Simulation summary

With r²SCAN ΔSCF on r²SCAN+rVV10 geometries, we obtain for a surface Al atom (bonded to 3 O, and to C of the adsorbate; 0.6 Å above the adsorbate-free surface's top heavy atom) beside reacted AlHMe2 (split into CH3Al (on O), H (on Al) and CH3 (on Al)) on bare α-Al2O3(0001) (coverage 0.73 per nm²) (remark: its lab check passed, but had no case like this; its calibration, in a metal, may not carry over; other products may be lower) a core-level Al 2p3/2 binding energy (from the vacuum level of the adsorbate-free surface, calibrated to one measured line) of 77.56 eV.
With r²SCAN ΔSCF on r²SCAN+rVV10 geometries, we obtain for a surface Al atom (bonded to 6 Ni and 2 Al, and to N of the adsorbate; 0.2 Å above the adsorbate-free surface's top heavy atom; one of 2 alike) beside reacted SiH(NMe2)3 (split into C6H18N3Si (on Al and Ni) and H (on Ni)) on bare NiAl(110) surface (coverage 1.08 per nm²) (remark: its lab check passed, but had no case like this; its calibration, in a metal, may not carry over; other products may be lower) a core-level Al 2p3/2 binding energy (from the Fermi level, calibrated to one measured line) of 72.86 eV.
Calculations on a surface Al atom (bonded to 3 N, and to C of the adsorbate; 0.1 Å above the adsorbate-free surface's top heavy atom; one of 2 alike) beside intact adsorbed InMe3 on bare AlN(10-10) surface (coverage 1.08 per nm²) with PBEsol ΔSCF on r²SCAN+rVV10 geometries (remark: its lab check passed, but had no case like this; partly dissociated, with a bond stretched by over 18%; its calibration, in a metal, may not carry over; at best metastable, as a reacted form is lower) yield a core-level Al 2p3/2 binding energy (from the vacuum level of the adsorbate-free surface, calibrated to one measured line) of 77.40 eV.
Calculations on a surface Al atom (bonded to 6 Ru and 3 Al, and to 2 C and Cr of the adsorbate; 0.1 Å below the adsorbate-free surface's top heavy atom) beside reacted Cr(CO)6 (split into C5CrO5 (on Al and Ru) and CO (on Al and Ru)) on bare RuAl(110) (coverage 1.00 per nm²) with PBEsol ΔSCF on r²SCAN+rVV10 geometries (remark: its lab check passed, but had no case like this; its calibration, in a metal, may not carry over; other products may be lower) yield a core-level Al 2p3/2 binding energy (from the Fermi level, calibrated to one measured line) of 72.31 eV.